First-principles data

* MgZn3S4 (Pmc2_1, #26): SevenNet-l3i5+D3(BJ) (machine-learned potential) energy relative to the Pmn21 order 0.535 meV/atom
* D03 triiron silicide: r2SCAN density of states within about 0.2 eV of the Fermi level 0.719 states/eV per atom, mean Fermi velocity 4.092 10⁵ m/s, spin polarisation near the Fermi level -43.14 %, largest spin moment on one atom 2.610 μB [expt.: ordered moment 2.15 μB (Cu2MnAl type, for Fe, Fe II site)]
* CoAl2O4 (Fd-3m): PBE energy of formation -2.38 eV per atom [expt.: formation enthalpy -1947 kJ/mol (298 K)]
* Mo4Se3Te5 (Pm, #6), biaxially strained by -2% in the (001) plane: rev-vdW-DF2 (remark: doubtful) mean electron mass 0.46 electron masses
* AgZn (P4/mmm): PET-MAD-S 1.6 (machine-learned potential) energy of formation -0.04 eV per atom [expt.: AgZn (β-brass (B2), Pm-3m): formation enthalpy -6.27 kJ/mol (298 K)]
* Ge2Sc2Te5 (P-3m1, #164), 0% unlike-species pairs, P-3m1 ordering: optB88-vdW (remark: doubtful: it includes the strain energy of another functional's geometry) energy relative to the P-3m1 order with 29% unlike pairs 80.23 meV/atom
* CuCd4As3 (P-6m2, #187): PBEsol density 7.206 g/cm³, mean distance to the nearest neighbour 2.727 Å, lattice constant a 4.706 Å, lattice constant c 8.866 Å, mean distance from the Cd site to its first shell of neighbours 2.904 Å
* Re2MoO9 (P4/mmm, #123), biaxially strained by +2.4% in the (001) plane: PBE (remark: doubtful) energy relative to the unstrained cell 27.95 meV/atom
* ZrWN2 (P-6m2): PBE density of states within about 0.2 eV of the Fermi level 0.201 states/eV per atom, mean Fermi velocity 2.807 10⁵ m/s
* Pb2SeS (P4/mmm, #123), +2.4% uniaxial deformation along [001], cell otherwise fixed: CHGNet 0.3.0 (machine-learned potential) energy relative to the unstrained cell 1.896 meV/atom, uniaxial stress, positive in tension 0.872 GPa
* FeBiCl (Pmn21): SevenNet-0 (machine-learned potential) (remark: doubtful: it relaxed to a cell whose proportions differ from the given one's by over 8%) shear modulus (Hill average) 10.80 GPa, Young's modulus (Hill average) 28.15 GPa, Poisson's ratio (Hill average) 0.303, longitudinal speed of sound in a polycrystal 2.350 km/s, transverse speed of sound in a polycrystal 1.249 km/s, elastic Debye temperature 144.0 K
* t-elemental selenium, +2% (0001) biaxial strain, out-of-plane dimension fixed: PBE+D3(BJ) energy relative to the unstrained cell 2.235 meV/atom, mean in-plane stress, positive in tension 0.763 GPa